Simulation summary

## SrCa3GeSi (Pmn21)
HSE06 results
computed E_g (direct): 0.82 eV
computed E_gap with SO coupling: 0.81 eV
density: 2.91 g cm⁻³
formation energy with respect to competing phases: 6 meV/atom

## MnPd4 (I4/m)
r2SCAN results
density: 10.71 g cm⁻³
formation energy with respect to competing phases: 9 meV/atom
cohesion energy: 4.22 eV/atom
Fermi-level density of states: 0.97 per eV per atom

## Li2Sc2Hf2N5 (P-3m1)
r2SCAN results
elastic shear modulus: 152 GPa
elastic modulus (E): 357 GPa

## TlBaCaY(C2O4)4·8H2O (C2)
r2SCAN+rVV10 results
E_form: -1.50 eV/atom

## BaCaSb (I4/mmm), (001) surface
r2SCAN+rVV10 results
γ_surf: 0.39 J m-2

## IrBe2Al (F-43m)
r2SCAN results
magnetization M: 0.00 μB per atom

## Sc2GeSe4 (Fd-3m), no spin
r2SCAN+rVV10 results
density: 4.46 g cm⁻³
cohesion energy: 4.71 eV/atom

## Ti3Ru5B2 (P4/mbm), (100) facet
r2SCAN results
work function Φ: 4.10 eV

## Mo3C2 (R-3c)
r2SCAN results
E_form: -0.07 eV/atom
measured: Mo3C2 (phase not stated): formation enthalpy -64 kJ/mol

## W3Te2Se4 (Cm)
G0W0 from r2SCAN, before the exciton results
one-shot GW bandgap before subtracting the exciton binding energy: 1.44 eV

## marcasite FeS2 (Pnnm)
r2SCAN results
magnetization M: 0.00 μB per atom

## Ti4Nb2CdB10O2 (P-6m2)
r2SCAN results
average surface energy γ_avg of the Wulff particle: 0.79 J m-2
proportion of the equilibrium particle surface occupied by the dominant facet type: 82 %
flatness of the Wulff construction: 9.41
elongation of the crystal's equilibrium form: 1
sphericity Ψ of the equilibrium particle shape: 0.46